1. In₂GaAl₃P₆ (P3m1, trigonal), hafnium-for-indium substitution (site 1 of 2), site fraction 1/6: r²SCAN ΔE_sub 0.15 eV
2. Ti₂Cu₃Al (P6₃/mmc, hexagonal), neutral titanium vacancy, calculated in a cell of 36 atoms: SOGGA density of electronic states g(E) within roughly 0.4 eV on either side of the Fermi level 0.901 states/eV per atom, spin polarization around the Fermi energy 15.49 %, net spin magnetic moment per cell 12.96 μ_B, maximum site-projected spin moment 0.866 μ_B
3. Sc₆MoAs₂ (P6̄2m, hexagonal): TM calculated energy band gap 0.00 eV
4. Ta6Al7, (10-11) film, about 13 Å thick, with Ga for the outermost Al: HISS workfunction 3.99 eV
5. Sc₂BiSbO₈ (Immm, orthorhombic): GGA-PBEsol volume per atom 12.3 Å3/atom
6. Mg₂TaN₃ (Cmc2₁, orthorhombic), (100) surface plane, film thickness 5.1 Å: optB86b-vdW electron affinity (EA) 2.50 eV
7. KGeF₃ (P2₁/m, monoclinic): GGA-PBEsol formation energy per atom -2.47 eV/atom
8. VMo3 (Immm), (010) surface, 4.4 Å film: GGA-PBEsol workfunction 4.53 eV
9. CoNi₂Sb (P4/mmm, tetragonal), tin-for-antimony substitution, x_Sn = 12.5%: r²SCAN cell parameter a 3.650 Å, lattice constant c 3.726 Å, average distance from the dopant site to its 12 nearest neighbors 2.607 Å, volume change per atom 0.022 %
10. PtB (R-3m), Ni substituting for Pt, 1 in 14: HSE (remark: doubtful) density of electronic states g(E) within roughly 0.4 eV on either side of the Fermi level 0.144 states/eV per atom
11. WSiC₂ (R3m, rhombohedral), neutral carbon vacancy (4-fold site), 28-atom cell, μ_i = μ_i(pure element): SevenNet-l3i5 (machine-learned potential) E_form 0.70 eV
12. Sr₂Pd (I4/mcm, tetragonal), (100) surface plane, film thickness 3.7 Å: HSE calculated energy band gap 0.00 eV
13. CaAg₂ZnF₈ (C2/m, monoclinic), (010) surface plane, film thickness 6.9 Å: LDA IP 8.04 eV
14. CrRuIrGa (F4̄3m, cubic), (110) surface plane, film thickness 4.2 Å: r²SCAN (remark: not the ground state; doubtful) magnetic moment 0.39 μB/atom
15. ReSi₁₁N₁₆ (P1, triclinic): LDA maximum site-projected spin moment 0.653 μ_B
16. Pt₇Cu₂ (P3̄1m, trigonal): SOGGA11 formation energy per atom -0.11 eV/atom
17. TiHf₂S₆ (P3̄1m, trigonal), nanosheet, 1L nanosheet: r2SCAN+rVV10 energy of cleavage 0.30 J m-2
18. In₄Ga₄As₃Sb₅ (Pmm2, orthorhombic), sulfur-for-antimony substitution (site 2 of 5), site fraction 1/10: r²SCAN cell parameter a 4.359 Å, b-axis lattice constant 4.348 Å, lattice constant c 24.62 Å, average distance from the dopant site to its 4 nearest neighbors 2.586 Å, volume change per atom -1.097 %
19. MnPd₆In (P4/mmm, tetragonal), neutral indium vacancy, 32-atom cell, μ_i = μ_i(pure element): HSE (remark: doubtful: it includes the strain energy of another functional's geometry) E_form 3.52 eV
20. CoSn₂ (I4/mcm, tetragonal), (101) surface plane, film thickness 10.2 Å: GGA-PBEsol density of electronic states g(E) within roughly 0.2 eV on either side of the Fermi level 0.750 states/eV per atom
21. orthorhombic MgSnN₂: GGA-PBEsol (remark: doubtful: two programs disagree under PBEsol) formation energy per atom -0.44 eV/atom
22. In₇AlP₂As₆ (Pmm2, orthorhombic), antimony-for-phosphorus substitution (next to 4 In), site fraction 1/4: optB88-vdW (remark: doubtful: it includes the strain energy of another functional's geometry) ΔE_sub 0.50 eV
23. LaPTe (Pnma, orthorhombic), (010) surface plane, film thickness 10.1 Å: r2SCAN+D4 surface energy per unit area 0.90 J m-2
24. Sn₆SiGe₇ (R3m, rhombohedral): SevenNet-l3i5+D3(BJ) (machine-learned potential) elastic stiffness coefficient c44 12.83 GPa, Poisson's ratio from the Hill-averaged bulk and shear moduli 0.371, Vickers hardness (empirical model) 2.382 GPa